First-principles data

Crystal; Symmetry; System; Theory; Remark; Result
KCaBrI₂(010) surface; P2₁/m; 6.9-Å-thick slab; r2SCAN; -; conduction band minimum below the vacuum level 2.22 eV
Ba2Ag; P31m; neutral Ba vacancy (4-fold site), 27-atom cell; PBEsol; -; "average nearest-neighbor outward relaxation at the defect site 0.191 angstrom; maximum change in position of a host atom 0.837 angstrom"
TiTaAl(10-10) surface; P6₃/mmc; 15.8-Å-thick slab; PBEsol; -; surface energy σ 2.56 J/m²
LaAlGe₂; P-3m1; -; r2SCAN; -; "density of states within about 0.4 eV of the Fermi energy 0.334 states/eV per atom; Voigt–Reuss–Hill shear modulus 26.18 GPa; Young's modulus E in the Hill approximation 69.96 GPa; C11 98.29 GPa; C12 68.68 GPa; C13 45.96 GPa"
Rh2PtCuAl8; C222; Co substituting for Cu, 1 in 4; r2SCAN; doubtful: the cells may differ in a second way, such as a distortion that only some of them made, so their differences needn't come from the stated change; density of states within about 0.4 eV of the Fermi energy 0.344 states/eV per atom
Cs₂GeBr₆(111) surface; Fm-3m; 12.3-Å-thick slab; r2SCAN; -; conduction band minimum below the vacuum level 4.89 eV
Li₂InGaTe₄; I-4; neutral Ga-on-Li antisite (GaLi) (site 2 of 2), relative to the pure elements, supercell of 40 atoms; PBEsol; -; formation enthalpy 2.40 eV
HfTe; -; film with its surfaces parallel to the (11-20) planes, film thickness ~7 Å; r2SCAN; -; VBM depth below vacuum 3.68 eV